DFT results

r2SCAN+U gives Cr3O14P4 (space group P-1) a K/μ of 1.43, a longitudinal speed of sound of 7.03 km s⁻¹, a S-wave velocity VS of 4.23 km s⁻¹, an average speed of sound of 4.68 km s⁻¹, a characteristic Debye temperature Θ of 621 K and a minimum lattice contribution to the thermal conductivity of 1.7 W/mK.

r2SCAN+rVV10 predicts that SrLa2SnO (space group P4/mmm) (remark: metallic, and in good metals electrons carry most of the heat) has a K/μ of 1.76, a longitudinal speed of sound of 4.30 km s⁻¹, a S-wave velocity VS of 2.45 km s⁻¹, an average speed of sound of 2.72 km s⁻¹, a characteristic Debye temperature Θ of 274 K and a minimum lattice contribution to the thermal conductivity of 0.58 W/mK.

r2SCAN+rVV10 gives C7H7IO2 (space group P21) a K/μ of 1.89, a longitudinal speed of sound of 2.81 km s⁻¹, a S-wave velocity VS of 1.57 km s⁻¹, an average speed of sound of 1.74 km s⁻¹, a characteristic Debye temperature Θ of 235 K and a minimum lattice contribution to the thermal conductivity of 0.68 W/mK.

DFT (r2SCAN) predicts that AgIn3Sc4 (space group P4/mmm) (remark: metallic, and in good metals electrons carry most of the heat) has a K/μ of 2.08, a longitudinal speed of sound of 4.51 km s⁻¹, a S-wave velocity VS of 2.44 km s⁻¹, an average speed of sound of 2.72 km s⁻¹, a characteristic Debye temperature Θ of 290 K and a minimum lattice contribution to the thermal conductivity of 0.67 W/mK.

DFT (r2SCAN) predicts that Rh16Si7Zr6 (space group Fm-3m) (remark: metallic, and in good metals electrons carry most of the heat) has a K/μ of 2.55, a longitudinal speed of sound of 6.12 km s⁻¹, a S-wave velocity VS of 3.10 km s⁻¹, an average speed of sound of 3.48 km s⁻¹, a characteristic Debye temperature Θ of 422 K and a minimum lattice contribution to the thermal conductivity of 1.1 W/mK.

DFT (r2SCAN) predicts that C5Co3Sr4 (space group P-1) has a K/μ of 2.33, a longitudinal speed of sound of 4.91 km s⁻¹, a S-wave velocity VS of 2.56 km s⁻¹, an average speed of sound of 2.87 km s⁻¹, a characteristic Debye temperature Θ of 326 K and a minimum lattice contribution to the thermal conductivity of 0.81 W/mK.

DFT (r2SCAN) gives Cu5P2Sr (space group Immm) (remark: metallic, and in good metals electrons carry most of the heat) a K/μ of 2.13, a longitudinal speed of sound of 5.14 km s⁻¹, a S-wave velocity VS of 2.76 km s⁻¹, an average speed of sound of 3.08 km s⁻¹, a characteristic Debye temperature Θ of 372 K and a minimum lattice contribution to the thermal conductivity of 0.98 W/mK.

r2SCAN+rVV10 gives P2SeY4 (space group R-3m) (remark: metallic, and in good metals electrons carry most of the heat) a K/μ of 1.73, a longitudinal speed of sound of 5.22 km s⁻¹, a S-wave velocity VS of 2.98 km s⁻¹, an average speed of sound of 3.31 km s⁻¹, a characteristic Debye temperature Θ of 337 K and a minimum lattice contribution to the thermal conductivity of 0.72 W/mK.

DFT (r2SCAN) gives MgInF6 (space group Fm-3m) (remark: metallic, and in good metals electrons carry most of the heat) a K/μ of 3.36, a longitudinal speed of sound of 5.62 km s⁻¹, a S-wave velocity VS of 2.60 km s⁻¹, an average speed of sound of 2.92 km s⁻¹, a characteristic Debye temperature Θ of 343 K and a minimum lattice contribution to the thermal conductivity of 0.93 W/mK.

r2SCAN+rVV10 gives C10H10Br8N2Sn (space group P-1) a K/μ of 2.17, a longitudinal speed of sound of 2.67 km s⁻¹, a S-wave velocity VS of 1.43 km s⁻¹, an average speed of sound of 1.60 km s⁻¹, a characteristic Debye temperature Θ of 189 K and a minimum lattice contribution to the thermal conductivity of 0.49 W/mK.

DFT (r2SCAN) predicts that CaCuGeSi2Sr (space group Fmmm) (remark: metallic, and in good metals electrons carry most of the heat) has a K/μ of 1.29, a longitudinal speed of sound of 5.79 km s⁻¹, a S-wave velocity VS of 3.57 km s⁻¹, an average speed of sound of 3.94 km s⁻¹, a characteristic Debye temperature Θ of 420 K and a minimum lattice contribution to the thermal conductivity of 0.92 W/mK.

r2SCAN+rVV10 gives C14H12O4 (space group P-1) a K/μ of 2.81, a longitudinal speed of sound of 4.40 km s⁻¹, a S-wave velocity VS of 2.16 km s⁻¹, an average speed of sound of 2.42 km s⁻¹, a characteristic Debye temperature Θ of 347 K and a minimum lattice contribution to the thermal conductivity of 1.1 W/mK.

DFT (r2SCAN) predicts that C2GaHf4Te (space group P-6m2) (remark: metallic, and in good metals electrons carry most of the heat) has a K/μ of 1.40, a longitudinal speed of sound of 5.01 km s⁻¹, a S-wave velocity VS of 3.03 km s⁻¹, an average speed of sound of 3.35 km s⁻¹, a characteristic Debye temperature Θ of 389 K and a minimum lattice contribution to the thermal conductivity of 0.94 W/mK.

DFT (r2SCAN) predicts that CaLa3Mg (space group C2/m) (remark: metallic, and in good metals electrons carry most of the heat) has a K/μ of 1.71, a longitudinal speed of sound of 3.01 km s⁻¹, a S-wave velocity VS of 1.72 km s⁻¹, an average speed of sound of 1.92 km s⁻¹, a characteristic Debye temperature Θ of 173 K and a minimum lattice contribution to the thermal conductivity of 0.33 W/mK.

DFT (r2SCAN) predicts that Ca2Ni4GaAs3 (space group P-4m2) (remark: metallic, and in good metals electrons carry most of the heat) has a K/μ of 2.35, a longitudinal speed of sound of 5.20 km s⁻¹, a S-wave velocity VS of 2.71 km s⁻¹, an average speed of sound of 3.03 km s⁻¹, a characteristic Debye temperature Θ of 358 K and a minimum lattice contribution to the thermal conductivity of 0.93 W/mK.

DFT (r2SCAN) predicts that Al3AuMg2 (space group P63/mmc) (remark: metallic, and in good metals electrons carry most of the heat) has a K/μ of 1.94, a longitudinal speed of sound of 5.36 km s⁻¹, a S-wave velocity VS of 2.96 km s⁻¹, an average speed of sound of 3.30 km s⁻¹, a characteristic Debye temperature Θ of 377 K and a minimum lattice contribution to the thermal conductivity of 0.92 W/mK.

DFT (r2SCAN) gives GaNi2Zn (space group Fm-3m) (remark: metallic, and in good metals electrons carry most of the heat) a K/μ of 4.19, a longitudinal speed of sound of 5.08 km s⁻¹, a S-wave velocity VS of 2.16 km s⁻¹, an average speed of sound of 2.44 km s⁻¹, a characteristic Debye temperature Θ of 320 K and a minimum lattice contribution to the thermal conductivity of 1.0 W/mK.

DFT (r2SCAN) gives GeSSc4Te2 (space group P2/m) (remark: metallic, and in good metals electrons carry most of the heat) a K/μ of 1.51, a longitudinal speed of sound of 5.39 km s⁻¹, a S-wave velocity VS of 3.20 km s⁻¹, an average speed of sound of 3.54 km s⁻¹, a characteristic Debye temperature Θ of 375 K and a minimum lattice contribution to the thermal conductivity of 0.83 W/mK.

DFT (r2SCAN) gives ordered Sn0.5Ge0.5F3 (space group C2/c) a K/μ of 1.23, a longitudinal speed of sound of 3.19 km s⁻¹, a S-wave velocity VS of 1.99 km s⁻¹, an average speed of sound of 2.19 km s⁻¹, a characteristic Debye temperature Θ of 272 K and a minimum lattice contribution to the thermal conductivity of 0.69 W/mK.

DFT (r2SCAN) gives Pd4RhTi5 (space group P4/mmm) (remark: metallic, and in good metals electrons carry most of the heat) a K/μ of 2.81, a longitudinal speed of sound of 5.50 km s⁻¹, a S-wave velocity VS of 2.70 km s⁻¹, an average speed of sound of 3.03 km s⁻¹, a characteristic Debye temperature Θ of 364 K and a minimum lattice contribution to the thermal conductivity of 0.98 W/mK.

DFT (r2SCAN) gives C2Hf3Si (space group P63/mmc) (remark: metallic, and in good metals electrons carry most of the heat) a K/μ of 1.38, a longitudinal speed of sound of 5.77 km s⁻¹, a S-wave velocity VS of 3.50 km s⁻¹, an average speed of sound of 3.87 km s⁻¹, a characteristic Debye temperature Θ of 472 K and a minimum lattice contribution to the thermal conductivity of 1.2 W/mK.

DFT (r2SCAN) gives B2Co3Nb2 (space group C2/m) (remark: metallic, and in good metals electrons carry most of the heat) a K/μ of 1.61, a longitudinal speed of sound of 7.34 km s⁻¹, a S-wave velocity VS of 4.28 km s⁻¹, an average speed of sound of 4.75 km s⁻¹, a characteristic Debye temperature Θ of 638 K and a minimum lattice contribution to the thermal conductivity of 1.8 W/mK.

DFT (r2SCAN) predicts that FHKO3P (space group P21) has a K/μ of 2.33, a longitudinal speed of sound of 3.85 km s⁻¹, a S-wave velocity VS of 2.01 km s⁻¹, an average speed of sound of 2.25 km s⁻¹, a characteristic Debye temperature Θ of 279 K and a minimum lattice contribution to the thermal conductivity of 0.76 W/mK.

r2SCAN+rVV10 gives Al2MgSe4 (space group P-42m) a K/μ of 2.05, a longitudinal speed of sound of 4.48 km s⁻¹, a S-wave velocity VS of 2.43 km s⁻¹, an average speed of sound of 2.71 km s⁻¹, a characteristic Debye temperature Θ of 277 K and a minimum lattice contribution to the thermal conductivity of 0.61 W/mK.

DFT (r2SCAN) predicts that CuGa2 (space group I4/mcm) (remark: metallic, and in good metals electrons carry most of the heat) has a K/μ of 2.96, a longitudinal speed of sound of 4.36 km s⁻¹, a S-wave velocity VS of 2.11 km s⁻¹, an average speed of sound of 2.37 km s⁻¹, a characteristic Debye temperature Θ of 286 K and a minimum lattice contribution to the thermal conductivity of 0.79 W/mK.

DFT (r2SCAN) gives ordered BaAg3In0.5Al0.5 (space group C2/m) (remark: metallic, and in good metals electrons carry most of the heat) a K/μ of 2.86, a longitudinal speed of sound of 3.27 km s⁻¹, a S-wave velocity VS of 1.60 km s⁻¹, an average speed of sound of 1.80 km s⁻¹, a characteristic Debye temperature Θ of 180 K and a minimum lattice contribution to the thermal conductivity of 0.41 W/mK.

DFT (r2SCAN) gives Cr7Ti6 (space group R-3m) (remark: metallic, and in good metals electrons carry most of the heat) a K/μ of 3.94, a longitudinal speed of sound of 5.75 km s⁻¹, a S-wave velocity VS of 2.51 km s⁻¹, an average speed of sound of 2.83 km s⁻¹, a characteristic Debye temperature Θ of 351 K and a minimum lattice contribution to the thermal conductivity of 1.0 W/mK.

DFT (r2SCAN) gives InS5ScSr2 (space group Cmc21) a K/μ of 1.68, a longitudinal speed of sound of 4.62 km s⁻¹, a S-wave velocity VS of 2.66 km s⁻¹, an average speed of sound of 2.96 km s⁻¹, a characteristic Debye temperature Θ of 306 K and a minimum lattice contribution to the thermal conductivity of 0.67 W/mK.

DFT (r2SCAN) gives Au4CuMg (space group C2/m) (remark: metallic, and in good metals electrons carry most of the heat) a K/μ of 5.27, a longitudinal speed of sound of 3.31 km s⁻¹, a S-wave velocity VS of 1.29 km s⁻¹, an average speed of sound of 1.46 km s⁻¹, a characteristic Debye temperature Θ of 171 K and a minimum lattice contribution to the thermal conductivity of 0.51 W/mK.

DFT (r2SCAN) gives BIn2NTi4 (space group P-3m1) (remark: metallic, and in good metals electrons carry most of the heat) a K/μ of 1.47, a longitudinal speed of sound of 6.37 km s⁻¹, a S-wave velocity VS of 3.81 km s⁻¹, an average speed of sound of 4.21 km s⁻¹, a characteristic Debye temperature Θ of 506 K and a minimum lattice contribution to the thermal conductivity of 1.3 W/mK.

DFT (r2SCAN) predicts that As6Ca5Ge2 (space group Pbam) has a K/μ of 1.83, a longitudinal speed of sound of 4.55 km s⁻¹, a S-wave velocity VS of 2.56 km s⁻¹, an average speed of sound of 2.85 km s⁻¹, a characteristic Debye temperature Θ of 293 K and a minimum lattice contribution to the thermal conductivity of 0.64 W/mK.

DFT (r2SCAN) predicts that Ag3AuSe2 (space group I4132) has a K/μ of 4.31, a longitudinal speed of sound of 2.89 km s⁻¹, a S-wave velocity VS of 1.22 km s⁻¹, an average speed of sound of 1.38 km s⁻¹, a characteristic Debye temperature Θ of 148 K and a minimum lattice contribution to the thermal conductivity of 0.39 W/mK.